We ran PBE+U on GaInCu2O4 (P-3m1) and found that its electron effective mass is 0.38 m_0. We ran LAK on Pb2CO3Br2 (P4/mbm) (at 2.5 GPa) and found that its electron effective mass is 0.53 m_0. When ZnCdSi4O10 (Amm2) is calculated with PBEsol, the electron effective mass is 0.40 m_0. We ran PBE on alpha-silicon nitride (P31c) (-1.2% uniaxial strain along [0001]) and found that its electron effective mass is 0.70 m_0. When Si3N4 (amorphous) is measured, the electron mass is 0.5 m_e (film, approximate value). We ran PBE+D3(BJ) on trigonal Se (P3221) (remark: doubtful: it relaxed to a cell whose proportions differ from the given one's by over 8%) and found that its electron effective mass is 0.10 m_0. When AlGa5N6 (Cm) (+3% biaxial strain in the (001) plane) is calculated with PBE+D3(BJ), the electron effective mass is 0.16 m_0. When montroydite (mercuric oxide) (+0.75% shear strain between [001] and [100]) is calculated with r2SCAN+D3(BJ) (remark: doubtful), the electron effective mass is 1.06 m_0. We ran mBJ on AlLaMgO4 (I4mm) and found that its electron effective mass is 0.65 m_0. We ran PBEsol on defect chalcopyrite zinc thiogallate (I-4) (+1% uniaxial strain along [100], other dimensions held) and found that its electron effective mass is 0.22 m_0. We ran PBE on AlAgSi2N4 (I-4) and found that its electron effective mass is 0.33 m_0. We ran r2SCAN on HfSO5 (Pnma) and found that its electron effective mass is 0.95 m_0. We ran PBEsol on Al2Ag2SeS3 (C2) (+3% biaxial strain in the (001) plane, other dimensions held) and found that its electron effective mass is 0.18 m_0. We ran r2SCAN on ZrTiO4 (Pmn21) (+6.75% shear strain between [100] and [010]) and found that its electron effective mass is 1.01 m_0. We ran PBEsol on lithium scandate (P4_12_12) and found that its electron effective mass is 0.61 m_0. We ran r2SCAN on gallium antimonide-I and found that its electron effective mass is 0.02 m_0. When it is measured, the electron mass is 0.042 m_e (averaged). We ran PBE on cesium thallium trichloride (Fm-3m) (+2% uniaxial strain along [111], other dimensions held) and found that its electron effective mass is 0.32 m_0. We ran PBEsol+D3(BJ) on Mg4SnZnO6 (P2/m) (at 4 GPa) and found that its electron effective mass is 0.52 m_0. We ran PBEsol on 8H-zinc sulfide (+2.4% biaxial strain in the (0001) plane) and found that its electron effective mass is 0.16 m_0. As measured, unstrained ZnS (hexagonal (C6v)) has an electron mass of 0.28 m_e (single crystal). When Cd4S3Te (Amm2) (+1% biaxial strain in the (010) plane) is calculated with PBE (remark: doubtful: the gap is so narrow that the bands may be inverted), the electron effective mass is 0.08 m_0. We ran r2SCAN on NaKH4N2 (Pm) (at 1.5 GPa) and found that its electron effective mass is 0.44 m_0. When SnHf2SiO8 (Cmm2) is calculated with mBJ, the electron effective mass is 0.57 m_0. We ran LDA on vacancy-ordered double perovskite cesium tellurium chloride and found that its electron effective mass is 0.62 m_0. When LaLuAl2O6 (P4/nbm) is calculated with r2SCAN, the electron effective mass is 0.64 m_0. When gold(I) bromide (P4_2/ncm) (-2.25% uniaxial strain along [100], other dimensions held) is calculated with revPBE+D3(BJ), the electron effective mass is 0.61 m_0.